{"compound": "rhombohedral Cu6InAuS4", "space_group": "R-3, No. 148", "system": "-1% isotropic strain within the (10-10) plane", "method": "DFT-PBEsol", "remark": "doubtful", "density of states within about 0.4 eV of the Fermi level [states/eV per atom]": 0.224}
{"compound": "hexagonal Ta3AlC2", "space_group": "P6_3/mmc, No. 194", "system": "-1% isotropic strain within the (0001) plane", "method": "WC", "density of states within about 0.4 eV of the Fermi level [states/eV per atom]": 0.178}
{"compound": "ZrTi3N4", "space_group": "I4/mmm", "method": "DFT-PBE", "density of states within about 0.4 eV of the Fermi level [states/eV per atom]": 0.442, "energy relative to the P4/mmm order [meV/atom]": 5.841}
{"compound": "monoclinic Co3NiSi8", "space_group": "C2/m, No. 12", "system": "+0.5% [010] uniaxial strain", "method": "DFT (LDA)", "density of states within about 0.4 eV of the Fermi level [states/eV per atom]": 0.285}
{"compound": "orthorhombic NbZrSi2O8", "space_group": "Amm2, No. 38", "system": "under 1.5 GPa", "method": "DFT-PBEsol", "remark": "doubtful", "density of states within about 0.4 eV of the Fermi level [states/eV per atom]": 0.319}
{"compound": "hexagonal Au2V3S6Te", "space_group": "P-62m, No. 189", "system": "at the lattice parameters of Ag2V3S6Te", "method": "DFT-r2SCAN", "remark": "doubtful: the average over energy may be far from the value at the Fermi level itself, and can even change the other way", "density of states within about 0.4 eV of the Fermi level [states/eV per atom]": 0.443}
{"compound": "monoclinic Fe3Pt3PdNi5", "space_group": "Pm, No. 6", "system": "+0.5% [100] uniaxial strain", "method": "DFT-PBE", "density of states within about 0.4 eV of the Fermi level [states/eV per atom]": 0.939, "spin polarisation near the Fermi level [%]": -54.17, "largest spin moment on one atom [μB]": 3.084, "energy relative to the unstrained cell [meV/atom]": 0.192, "uniaxial stress, positive in tension [GPa]": 1.092}
{"compound": "trigonal Ti3Ta2Nb3C4", "space_group": "P3m1, No. 156", "method": "DFT-PBEsol", "density of states within about 0.4 eV of the Fermi level [states/eV per atom]": 0.701}
{"compound": "trigonal HfTiNbN3", "space_group": "P-3m1, No. 164", "method": "DFT (LDA)", "density of states within about 0.4 eV of the Fermi level [states/eV per atom]": 0.398}
{"compound": "Hf2ZrNbO8", "space_group": "P-4m2", "system": "+1.5% uniaxial strain along [110]", "method": "DFT-r2SCAN", "remark": "doubtful: the average over energy may be far from the value at the Fermi level itself, and can even change the other way", "density of states within about 0.4 eV of the Fermi level [states/eV per atom]": 0.255}
{"compound": "tetragonal NaGe5", "space_group": "P-42_1m, No. 113", "system": "+1% [110] uniaxial strain", "method": "r²SCAN+rVV10", "density of states within about 0.4 eV of the Fermi level [states/eV per atom]": 0.183}
{"compound": "Mo3SnS8", "space_group": "P-6m2", "method": "DFT (LDA)", "density of states within about 0.4 eV of the Fermi level [states/eV per atom]": 0.095}